[r2SCAN+U+rVV10] monoclinic BiCuNi₂O₆ (space group P2₁/c): net magnetic moment μ = 0.1 Bohr magnetons per atom
[r2SCAN+rVV10] HfFe3Ag2As4 (space group P4/nmm): formation energy per atom = -0.2 eV per atom
[r2SCAN] KLi2BaNb2As4 (space group P-4m2): computed band gap = 0.0 eV
[r2SCAN+U] CsMgCrF6 (space group Imma) (remark: the magnetic order is undecided): net magnetic moment μ = 0.3 Bohr magnetons per atom
[r2SCAN] In4C (space group P-43m): net magnetic moment μ = 0.0 Bohr magnetons per atom
[r2SCAN+U, by a search for non-collinear orders] hulsite (Fe₃O₂(BO₃)): total magnetic moment allowing for noncollinear order = 0.50 μB per formula unit
[r2SCAN] orthorhombic Hf₆V₂Ge (space group Amm2): formation energy per atom = -0.2 eV per atom
[r2SCAN] tetragonal gallium suboxide (space group I-42d), nonmagnetic calculation: mean atomic volume = 15 A^3/atom
[r2SCAN] orthorhombic zinc silicon nitride: net magnetic moment μ = 0.0 Bohr magnetons per atom
[r2SCAN] trigonal Sc₄B (space group P-3m1): maximum on-site magnetic moment = 0.54 μB, Js = 0.17 T, unsigned degree of spin polarisation at EF = 2 %, energy change from FM to the most stable non-FM ordering = 13 meV per magnetic atom
[r2SCAN] rhombohedral RbYO₂ (space group R-3m): formation energy per atom = -3.0 eV per atom
[r2SCAN] tetragonal Tl₄TiO₄ (space group I-4): D_calc = 8.87 g/cm³, energy relative to competing phases = 29 meV per atom, atomization energy per atom = 4.29 eV per atom
[r2SCAN] orthorhombic Ta₃Pt₄C (space group Cmcm): mean atomic volume = 15 A^3/atom
[r2SCAN+U] monoclinic Fr₂BiCu₃F₁₁ (space group Cm) (remark: the magnetic order is undecided): maximum on-site magnetic moment = 0.81 μB, Js = 0.00 T, energy change from FM to the most stable non-FM ordering = -25 meV per magnetic atom
[r2SCAN+rVV10] triclinic Zr₂CO₆ (space group P-1): formation energy per atom = -3.0 eV per atom
[r2SCAN] Mg5Ta3N8 (space group R-3m): net magnetic moment μ = 0.0 Bohr magnetons per atom